First-principles data

Br2 Cs3 I2 Rb1 in R-3m, neutral point defect V$_\text{I}$, 32 atoms/cell | DFT (PBEsol) | mean outward shift of the defect site's first shell of neighbours -0.022 Å | largest shift of a host atom 0.041 Å
TiMoNi4 in F-43m, neutral Mo-on-Ti antisite, 24-atom cell | DFT (PBEsol) | mean outward shift of the defect site's first shell of neighbours -0.014 Å | largest shift of a host atom 0.131 Å
C1 Hf1 N3 Zr3 in Pmmm, neutral point defect Hf$_\text{Zr}$ (site 1 of 2), 32 atoms/cell | r2SCAN meta-GGA | mean outward shift of the defect site's first shell of neighbours -0.025 Å | largest shift of a host atom 0.027 Å
Ir4 Sc1 Sr1 in F-43m, neutral point defect Ir$_\text{Sc}$, 24 atoms/cell | DFT (PBEsol) | mean outward shift of the defect site's first shell of neighbours -0.051 Å | largest shift of a host atom 0.127 Å
Au3Cu in Pm-3m, neutral Au vacancy, 32-atom cell | r2SCAN meta-GGA | mean outward shift of the defect site's first shell of neighbours -0.061 Å | largest shift of a host atom 0.096 Å
Ga3 In3 Lu1 Mg1 in P-4m2, neutral point defect V$_\text{Mg}$, 32 atoms/cell | DFT (PBEsol) | mean outward shift of the defect site's first shell of neighbours -0.080 Å | largest shift of a host atom 0.219 Å
C4 Si3 Ta1 in P3m1, neutral point defect V$_\text{Ta}$, 32 atoms/cell | DFT (PBEsol) | mean outward shift of the defect site's first shell of neighbours 0.029 Å | largest shift of a host atom 0.145 Å
Al1 Be4 Cu1 in Cm, neutral point defect Be$_\text{Al}$, 36-atom supercell at -4.5% (110) epitaxial strain | DFT (PBE) | mean outward shift of the defect site's first shell of neighbours -0.039 Å | largest shift of a host atom 0.059 Å
ordered Ge$_{0.125}$Si$_{0.875}$ in I-42m, neutral point defect V$_\text{Si}$ (site 1 of 3), 32 atoms/cell | r2SCAN meta-GGA | mean outward shift of the defect site's first shell of neighbours -0.111 Å | largest shift of a host atom 0.128 Å
spinel ZnGa2O4 in Fd-3m, neutral Ga-on-Zn antisite, 28-atom cell | DFT (PBEsol) | mean outward shift of the defect site's first shell of neighbours -0.058 Å | largest shift of a host atom 0.059 Å
half-Heusler IrMnSb, neutral point defect Ir$_\text{Mn}$, 24 atoms/cell | DFT (PBEsol) | mean outward shift of the defect site's first shell of neighbours -0.029 Å | largest shift of a host atom 0.035 Å
KNaI2 in R-3m, neutral K-on-Na antisite, 28-atom cell | DFT (PBEsol) | mean outward shift of the defect site's first shell of neighbours 0.153 Å | largest shift of a host atom 0.161 Å
O6 Si2 Ti1 in C2, neutral point defect Si$_\text{Ti}$, 36 atoms/cell | DFT (PBE) | mean outward shift of the defect site's first shell of neighbours -0.178 Å | largest shift of a host atom 0.298 Å
C1 Si1 in C2/m, neutral point defect V$_\text{Si}$ (4-fold site), 48 atoms/cell | r2SCAN meta-GGA (remark: doubtful: a label or description may not fit the structure that was computed) | mean outward shift of the defect site's first shell of neighbours 0.214 Å
O6 Pb2 Ti1 Zr1 in Cm, neutral point defect V$_\text{O}$ (next to 2 Zr), 30 atoms/cell | DFT (PBEsol) | mean outward shift of the defect site's first shell of neighbours 0.101 Å | largest shift of a host atom 0.360 Å
Ge3Si3N8 in P-6, neutral N vacancy (next to 3 Ge), 28-atom cell | DFT-LDA | mean outward shift of the defect site's first shell of neighbours -0.115 Å | largest shift of a host atom 0.115 Å
Al1 Ga1 In2 O6 in P-6m2, neutral point defect Ga$_\text{In}$, 30 atoms/cell | DFT (PBEsol) | mean outward shift of the defect site's first shell of neighbours -0.131 Å | largest shift of a host atom 0.133 Å
NiWO4 in P2/c, neutral W-on-Ni antisite, 24-atom cell | r2SCAN meta-GGA (remark: not the ground state) | mean outward shift of the defect site's first shell of neighbours -0.019 Å | largest shift of a host atom 0.069 Å
β-LiAl in Fd-3m, neutral Al vacancy, 32-atom cell | DFT (PBEsol) | mean outward shift of the defect site's first shell of neighbours -0.206 Å | largest shift of a host atom 0.404 Å
Cs3 O8 Sc1 V2 in P-3m1, neutral point defect Vac$_\text{Cs}$ (12-fold site), 28 atoms/cell | DFT (PBE) | mean outward shift of the defect site's first shell of neighbours 0.124 Å | largest shift of a host atom 0.371 Å
Al1 B1 N2 in P3m1, neutral point defect B$_\text{Al}$ (site 2 of 2), -2% biaxial strain in the (0001) plane of the ordered structure, 32-atom supercell | DFT (PBEsol) | mean outward shift of the defect site's first shell of neighbours -0.186 Å | largest shift of a host atom 0.261 Å
C1 Mo3 N3 Nb1 in P3m1, neutral point defect V$_\text{N}$ (site 1 of 3), 32 atoms/cell | DFT (PBEsol) | mean outward shift of the defect site's first shell of neighbours 0.017 Å | largest shift of a host atom 0.072 Å
Cu3Au5 in I4/mmm, neutral Au-on-Cu antisite (next to 8 Au and 4 Cu), 32-atom cell | DFT (PBEsol) | mean outward shift of the defect site's first shell of neighbours 0.048 Å | largest shift of a host atom 0.073 Å
Al8 Cu1 Pt1 W2 in P4/mmm, neutral point defect Pt$_\text{Al}$, 24 atoms/cell | r2SCAN meta-GGA | mean outward shift of the defect site's first shell of neighbours -0.050 Å | largest shift of a host atom 0.177 Å